First-principles data

Task: estimate the optB86b-vdW result for a 5-layer stack of InSe in AbbA BccB AbbA CaaC AbbA stacking (bottom-up stacking notation, uppercase anions) (remark: not checked against measurements).
Answer: lattice constant (fixed at the monolayer value) 4.022 angstrom, electrostatic potential difference (vacuum above minus vacuum below) -2.0 mV and out-of-plane 2D polarization (positive upward) -0.018 pC/m

Task: estimate the PBEsol ΔSCF on r²SCAN+rVV10 geometries result for a C atom (in C4H10N; bonded to 2 H, N and C; one of 2 alike) of reacted Ta(NtBu)(NEt2)3 (split into C12H29N3Ta (on Si and Ti) and C4H10N (on Si and Ti)) on clean C54-TiSi2(001) slab (adsorbed at an areal density of 0.64/nm²) (remark: not checked against measurements; the thin slab distorts; the surface is metastable, as it has a lower form; other products may be lower).
Answer: core-level C 1s binding-energy shift (relative to C bonded to 2 H, N and C in gaseous Ta(NtBu)(NEt2)3, a mean over 6 such atoms, after adding the adsorbate-free surface's work function) -1.28 eV